DFT results

PBEsol gives SbTe2Se3 [Pm] (remark: doubtful: the cell and its end members may not have kept one structure) a ΔE_mix vs. P2/m SbTe5 and P2/m SbSe5 of -32.05 meV/atom.